Simulation summary

## hexagonal Ba4OBr6 in P63mc, no. 186, -2.25% [0001] uniaxial strain
B3LYP results
calculated band gap: 5.86 eV

## monoclinic In3Ga2N5 in C2/m, no. 12
PBEsol results
volume: 11.4 Å³ per atom

## cubic LiRhAl2 in Fm-3m, no. 225, constrained to the LiRhGa2 lattice
PBE results
density of states within about 0.2 eV of the Fermi level: 0.379 states/eV per atom
mean Fermi velocity: 8.003 10⁵ m/s
Drude plasma energy (mean over directions): 7.004 eV
resistivity times mean free path, ρλ (mean over directions): 8.603 10⁻¹⁶ Ω m²

## Cd2Zn6SeS5Te2 in Cmm2, +2% biaxial strain in the (001) plane
HSE06@PBE results
calculated band gap: 1.74 eV

## trigonal MgZnO2 in P3m1, no. 156, (0001)-plane biaxial strain: -1.5%
LDA results
energy relative to the unstrained cell: 3.487 meV/atom
mean in-plane stress, positive in tension: -3.337 GPa

## cubic TiC in Fm-3m, no. 225, constrained to the TiN lattice
MACE-MPA-0 (machine-learned potential) results
longitudinal speed of sound in a polycrystal: 11.41 km/s
transverse speed of sound in a polycrystal: 6.773 km/s
elastic Debye temperature: 1053 K
measured: unstrained TiC (Fm-3m): longitudinal speed of sound = 10.12 km/s (ceramic, ultrasonic pulse-echo), transverse speed of sound = 6.1 km/s (ceramic, 96% dense, pulse-echo ultrasonic), Debye temperature = 845 K (calorimetric, per gram-atom basis, average or preferred value, low-temperature heat capacity)

## MoSSe, sheet, -1% biaxial strain in its plane
PBE0@PBE results
remark: doubtful
electron affinity: 2.86 eV

## tetragonal Fe2CoNi in P4/mmm, no. 123, (001)-plane biaxial strain: -0.5%
LDA results
calculated band gap: 0.00 eV

## NbSi6C7 in R3m
MACE-MPA-0 (machine-learned potential) results
elastic constant C44: 108.9 GPa
Poisson's ratio (Hill average): 0.239
longitudinal speed of sound in a polycrystal: 10.10 km/s
transverse speed of sound in a polycrystal: 5.915 km/s
elastic Debye temperature: 874.3 K

## cubic CaZrO3 in Pm-3m
MS2 results
calculated smallest direct gap: 4.088 eV

## trigonal MgCd2SeTe2 in P3m1, no. 156, -1.6% [1-100] uniaxial strain
BLYP results
volume: 34.9 Å³ per atom

## cubic Al3Co in Pm-3m, no. 221
EAM (force field) results
shear modulus (Hill average): 45.98 GPa
Young's modulus (Hill average): 119.8 GPa
elastic constant C11: 145.0 GPa
elastic constant C12: 79.48 GPa
elastic constant C44: 57.72 GPa
Poisson's ratio (Hill average): 0.303

## Sr2ZrSnO6 in P4/mcc
PBE results
highest zone-centre vibration of the computed cell: 763.6 cm⁻¹
energy relative to the I4/m order: 7.271 meV/atom

## cubic CdZnAl4O8 in F-43m, no. 216
PBEsol results
shear modulus (Hill average): 81.43 GPa
Young's modulus (Hill average): 214.3 GPa
elastic constant C11: 262.1 GPa
elastic constant C12: 160.3 GPa
elastic constant C44: 111.6 GPa

## BiSbSe2Te, isolated sheet
MACE-MPA-0 (machine-learned potential) results
mean in-plane Young's modulus of the sheet: 44.39 N/m

## orthorhombic Pd3Ag3Sn2 in Pmm2, no. 25
SCAN results
density of states within about 0.2 eV of the Fermi level: 0.355 states/eV per atom